short-circuited W(110)/Pca2_1-Hf₀.₅Zr₀.₅O₂(001)/W(110) heterostructure, 8 cation planes thick, ordered alloy, bcc W strained to fit the film, abrupt single-domain model, polarization counted from cubic fluorite, with 1/6 O removed for each outermost cation at its top interface, at the bottom electrode | PBEsol with a finer k-mesh on r2SCAN+rVV10 geometries (remark: the same calculation in r2SCAN+rVV10 missed its lab check; includes any change in the interface's bonding) | change in the electron barrier on polarization switching (pointing away from the electrode minus toward it): -0.45 eV
MFM capacitor at V = 0 (film: Pca21 Hf₀.₅Zr₀.₅O₂ (001), both electrodes: TiN (111) with Ti termination), 8 cation planes thick, ordered alloy, rock-salt TiN strained to fit the film, abrupt single-domain model, polarization counted from cubic fluorite, with Nb in place of the metal of the electrode's first plane at its top interface, at the bottom electrode | PBEsol with a finer k-mesh on r2SCAN+rVV10 geometries (remark: the same calculation in r2SCAN+rVV10 missed its lab check; includes any change in the interface's bonding) | change in the electron barrier on polarization switching (pointing away from the electrode minus toward it): 0.51 eV